DFT results

Formula, Case, Functional, Remark, Area-normalised count of contacts from film titanium to electrode strontium [per nm²], Minimum distance between Ti in the film and Sr in the electrode [Å], Average Ti(film)–Sr(electrode) contact distance [Å], Area-normalised count of contacts from film lead to electrode strontium [per nm²], Minimum distance between Pb in the film and Sr in the electrode [Å], Average Pb(film)–Sr(electrode) contact distance [Å]
"tetragonal P4mm PbTiO₃ (001) grown on a SrO-terminated SrRuO₃(001) bottom electrode and capped with an Ag(001) top electrode, in short circuit", "17 cation planes thick, ending in TiO2, cubic perovskite SrRuO3 and fcc Ag strained to fit the film, abrupt single-domain model, polarized away from the top interface, reached by spontaneous reversal from the opposite polarity, at the interface that the polarization points toward", r2SCAN+rVV10, not checked against measurements; the top electrode is strained by up to 5.0%; the film reconstructed here, 26.6, 3.44, 3.44, 6.6, 3.99, 3.99